1. RbLi2YCl6 (R-3), (11-20) surface, 9.7 Å film: rev-vdW-DF2 (remark: doubtful: it includes the strain energy of another functional's geometry) E_surf 0.32 J m⁻²
2. orthorhombic RbFr4Br5(001) slab (Immm), thickness t = 12.8 Å: PBEsol E_surf 0.18 J m⁻²
3. tetragonal InPd2SrSi(100) slab (P4/nmm), thickness t = 4.3 Å: optB88-vdW E_surf 0.95 J m⁻²
4. monoclinic Cd5S2Se2Te(010) slab (Cm), thickness t = 6.4 Å: PET-OMAD-S (machine-learned potential) E_surf 0.36 J m⁻²
5. orthorhombic NiPt5(010) slab (Cmmm), thickness t = 17.4 Å: HSE06 (remark: doubtful: it includes the strain energy of another functional's geometry) E_surf 1.63 J m⁻²
6. Mg3PdGa2Al3 (P-62m), (10-10) surface, 17.8 Å film: r2SCAN E_surf 1.06 J m⁻²
7. BaY4In5 (P4/mmm), (110) surface, 10.7 Å film: PET-MAD-S 1.6 (machine-learned potential) E_surf 0.83 J m⁻²
8. orthorhombic CdMgTe2(110) slab (Pmc21), thickness t = 15.8 Å: BLYP+D3(BJ) (remark: doubtful: it includes the strain energy of another functional's geometry) E_surf 0.51 J m⁻²
9. Zr3NbGa2C2 (P3m1), (11-20) surface, 6.5 Å film: PBEsol E_surf 2.21 J m⁻²
10. cubic IrCaP(001) slab (P213), thickness t = 9.2 Å: PBEsol E_surf 1.51 J m⁻²
11. cubic NiMn2Cr(110) slab (Fm-3m), thickness t = 8.0 Å: rMS-RPBEl (remark: doubtful: it includes the strain energy of another functional's geometry) E_surf 1.69 J m⁻²
12. orthorhombic AlSiP3(100) slab (Pnma), thickness t = 8.8 Å: HSE06 (remark: doubtful: the cells may differ in a second way, such as a distortion that only some of them made, so their differences needn't come from the stated change) E_surf 0.79 J m⁻²
13. tetragonal CoLaGeN(100) slab (P4/nmm), thickness t = 5.7 Å: PBEsol E_surf 1.71 J m⁻²
14. orthorhombic Sn5In2(010) slab (Immm), thickness t = 11.2 Å: LDA (remark: doubtful: it includes the strain energy of another functional's geometry) E_surf 0.53 J m⁻²
15. orthorhombic ZnNi2Ca2(100) slab (Immm), thickness t = 6.1 Å: PBEsol E_surf 1.10 J m⁻²
16. V4Al3 (I4/mmm), (100) surface, 7.8 Å film: HSE06 (remark: doubtful: it includes the strain energy of another functional's geometry) E_surf 2.50 J m⁻²